Simulation summary

- WZrS4 (tungsten zirconium sulfide) (P-6m2), neutral W-site vacancy, 24-atom cell, chemical potentials of the pure elements: PBE+D3(BJ) formation enthalpy 5.91 eV
- GeSi7 (P-43m), neutral Cu interstitial, 32-atom cell, Si-rich: r²SCAN (remark: doubtful: it includes the strain energy of another functional's geometry) formation enthalpy 1.82 eV
- BaSrTi2O6 (barium strontium titanium oxide) (Cm), neutral Ti-site vacancy (site 1 of 2), 30-atom cell, chemical potentials of the pure elements: MACE-MPA-0+D3(BJ) (machine-learned potential) formation enthalpy 14.15 eV
- WMo3Te8 (P-6m2), neutral Mo-on-Te antisite (site 4 of 4), 36-atom cell, from the pure elements: optB86b-vdW (remark: doubtful: it includes the strain energy of another functional's geometry) formation enthalpy 4.17 eV
- Mg2Cd2SeTe3 (Pmmm), neutral Cd antisite on the Mg site, 32-atom cell, chemical potentials of the pure elements: r²SCAN formation enthalpy 1.27 eV
- Ge5Si3 (Cm), neutral Ge vacancy (site 2 of 5), 32-atom cell, Si-rich: PBEsol (remark: doubtful) formation enthalpy 2.41 eV
- TiMoS4 (titanium molybdenum sulfide) (P-6m2), neutral S antisite on the Ti site, 24-atom cell, chemical potentials of the pure elements: rev-vdW-DF2 formation enthalpy 4.70 eV
- TaMoS4 (tantalum molybdenum sulfide) (P-6m2), neutral Ta antisite on the Mo site, 24-atom cell, chemical potentials of the pure elements: PBEsol (remark: doubtful: it includes the strain energy of another functional's geometry) formation enthalpy -0.53 eV
- Mo4S3Se3Te2 (Pm), neutral Mo vacancy (site 1 of 4), 24-atom cell, from the pure elements: PET-MAD-S 1.6+D3(BJ) (machine-learned potential) formation enthalpy 5.10 eV
- HfTiO4 (hafnium titanium oxide) (P2_12_12), neutral Hf antisite on the Ti site, 24-atom cell, chemical potentials of the pure elements: MACE-MPA-0 (machine-learned potential) formation enthalpy -1.66 eV
- Zr2IrAuSn2 intermetallic (R3m), neutral Sn-site vacancy (10-fold site), 24-atom cell, chemical potentials of the pure elements: PBEsol formation enthalpy 4.55 eV
- Ti3Nb2CN4 (Cm), neutral N-site vacancy (site 4 of 4), 30-atom cell, chemical potentials of the pure elements: r²SCAN formation enthalpy 2.64 eV
- C (Fd-3m), neutral Li interstitial, 32-atom cell, from the pure elements: PET-OMat-S+D3(BJ) (machine-learned potential) formation enthalpy 4.02 eV
- Pb4TeSe3 (Pm-3m), neutral Te vacancy, 32-atom cell, from the pure elements: r²SCAN (remark: doubtful: it includes the strain energy of another functional's geometry) formation enthalpy 1.57 eV
- Al2PAs (P-4m2), neutral Al antisite on the P site, 32-atom cell, chemical potentials of the pure elements: PBE+D3(BJ) formation enthalpy 4.21 eV
- Hf3ZrO8 (hafnium zirconium oxide) (P1), neutral O-site vacancy (site 2 of 8), 24-atom cell, chemical potentials of the pure elements: MACE-MPA-0 (machine-learned potential) formation enthalpy 6.18 eV